| compound | system | method | remark | result |
|---|---|---|---|---|
| amorphous ZnSnO3 | reaction Zn-O + H2 → Zn-H + H-O of one molecule with one Zn-O bond, at one 1.99 Å bond picked as typical, with the attacked Zn bonded to 4 O, and the leaving O to 4 Zn at angles of 90°, 109° and 113° to the bond | PBE0-D3(BJ) on r2SCAN+rVV10 geometries | a learned potential made the glass | calculated Eg (Γ point, unreacted cell without the molecule) 3.16 eV; calculated zone-center band gap of the supercell with the intact molecule next to the reaction site 3.23 eV |
| amorphous Hf2Si2O5N2 | reaction Si-O + HCl → Si-Cl + H-O of one molecule with one Si-O bond, at one 1.58 Å bond picked for a low transition state, with the attacked Si bonded to 4 O, and the leaving O to 1 Si and 1 Hf at an angle of 139° to the bond | PBE0-D3(BJ) on r2SCAN+rVV10 geometries | a learned potential made the glass; the molecule splits at another bond first; the attacked bond doesn't fully break | calculated Γ-point band gap of the product supercell 4.99 eV |
| amorphous Al2SiO5 | reaction Al-O + HCl → Al-Cl + H-O of one molecule with one Al-O bond, at one 1.91 Å bond picked as typical, with the attacked Al bonded to 6 O, and the leaving O to 3 Al at angles of 95° and 164° to the bond | PBE0-D3(BJ) on r2SCAN+rVV10 geometries | a learned potential made the glass | calculated Eg (Γ point, unreacted cell without the molecule) 6.51 eV |
| a-SnO2 | reaction Sn-O + CH3OH → Sn-OCH3 + H-O of one molecule with one Sn-O bond, attack at Sn 6-fold coordinated by O, leaving O 3-fold coordinated by Sn at 106° and 124° to the reacting bond, one 2.09 Å bond chosen for low product energy | PBE0-D3(BJ) on r2SCAN+rVV10 geometries | a learned potential made the glass | calculated Eg (Γ point, unreacted cell without the molecule) 3.02 eV; calculated zone-center band gap of the supercell with the intact molecule next to the reaction site 2.93 eV; calculated Γ-point band gap of the product supercell 2.96 eV |
| a-LaAlO3 | reaction La-O + HCl → La-Cl + H-O of one molecule with one La-O bond, one representative bond of length 2.43 Å between the attacked La (bound to 8 O) and the departing O (bound to 4 La, at 103°, 105° and 110° to the bond) | r2SCAN+rVV10 | a learned potential made the glass | calculated Eg (Γ point, unreacted cell without the molecule) 3.95 eV |
| SiBCN (amorphous, 8 at% H, model formula Si28B24N54C8H10) | reaction Si-N + CH3OH → Si-OCH3 + H-N of one molecule with one Si-N bond, one bond selected for low TS and product energies, r = 1.84 Å, CN(attacked Si) = 4 N, CN(leaving N) = 3 Si, angles to the bond at the leaving atom 108° and 129° | PBE0-D3(BJ) on r2SCAN+rVV10 geometries | the glass is a bond-switching model; this glass's gap and easiest reactions may be those of defects | calculated Eg (Γ point, unreacted cell without the molecule) 4.30 eV; calculated zone-center band gap of the supercell with the intact molecule next to the reaction site 4.39 eV; calculated supercell bandgap at the Γ point in the transition state 4.35 eV; calculated Γ-point band gap of the product supercell 4.38 eV |
| a-WO3 | reaction W-O + HF → W-F + H-O of one molecule with one W-O bond, typical W–O site, d = 1.69 Å, attacked W coordinated by 6 O, leaving O coordinated by 1 W | r2SCAN+rVV10 | a learned potential made the glass; its cells are open ones, with large voids | calculated Eg (Γ point, unreacted cell without the molecule) 2.59 eV; calculated zone-center band gap of the supercell with the intact molecule next to the reaction site 2.60 eV |
| a-As2Se3 | reaction As-Se + HCl → As-Cl + H-Se of one molecule with one As-Se bond, at one 2.4 Å bond picked as typical, with the attacked As bonded to 3 Se, and the leaving Se to 1 Se and 1 As at an angle of 97° to the bond | PBE0-D3(BJ) on r2SCAN+rVV10 geometries | a learned potential made the glass; the highest of 2 saddles | calculated supercell bandgap at the Γ point in the transition state 1.75 eV |
| amorphous Zn2SiO4 | reaction Zn-O + NH3 → Zn-NH2 + H-O of one molecule with one Zn-O bond, at one 2.07 Å bond picked as typical, with the attacked Zn bonded to 4 O, and the leaving O to 1 Si and 3 Zn at angles of 98°, 113° and 121° to the bond | PBE0-D3(BJ) on r2SCAN+rVV10 geometries | a learned potential made the glass | calculated Eg (Γ point, unreacted cell without the molecule) 4.84 eV; calculated zone-center band gap of the supercell with the intact molecule next to the reaction site 4.79 eV; calculated supercell bandgap at the Γ point in the transition state 4.40 eV; calculated Γ-point band gap of the product supercell 4.27 eV |
| amorphous MgSiO3 | reaction Mg-O + HCl → Mg-Cl + H-O of one molecule with one Mg-O bond, at one 2.35 Å bond picked as typical, with the attacked Mg bonded to 6 O, and the leaving O to 1 Si and 3 Mg at angles of 79°, 113° and 126° to the bond | r2SCAN+rVV10 | a learned potential made the glass; the molecule splits at another bond first | calculated Γ-point band gap of the product supercell 4.16 eV |
| amorphous SiOₓ with x = 1.5 (modelled as Si44O66) | reaction Si-O + HCl → Si-Cl + H-O of one molecule with one Si-O bond, at one 1.63 Å bond picked as typical, with the attacked Si bonded to 4 O, and the leaving O to 2 Si at an angle of 156° to the bond | PBE0-D3(BJ) on r2SCAN+rVV10 geometries | the glass is a bond-switching model | calculated Eg (Γ point, unreacted cell without the molecule) 4.58 eV; calculated zone-center band gap of the supercell with the intact molecule next to the reaction site 4.62 eV; calculated supercell bandgap at the Γ point in the transition state 4.56 eV; calculated Γ-point band gap of the product supercell 4.44 eV |